* amorphous InGaZnO4 of low density (5.53 g/cm³), O atom (bonded to 2 In and 1 Zn; 3.04 Å from the defect) at an O vacancy (charge +2; the missing O was bonded to 3 In and 1 Zn; nearest metals In at 2.2 Å, In at 2.4 Å, In at 2.8 Å, In at 3.3 Å and Zn at 3.5 Å): r2SCAN (remark: not checked against measurements; a learned potential made the glass; includes a lasting rearrangement of the glass; without the cell's charged background, about 0.2 eV higher per unit of positive charge; with the core hole its sign may differ) initial-state O 1s binding-energy shift (relative to its element's mean in the defect-free film) 0.18 eV, initial-state O 1s binding-energy shift (relative to the same atom without the defect) 0.65 eV